Simulation summary

Formula & Space group & System & Theory & Remark & Cleavage energy [J/m²] \\
\hline
O1-NiO2 & P-3m1 & sheet, 1 layer & PBE+D3(BJ) & - & 0.32 \\
monoclinic MoCrO$_{5}$S & Pm & freestanding sheet, 1L & r2SCAN+rVV10 & doubtful & 0.24 \\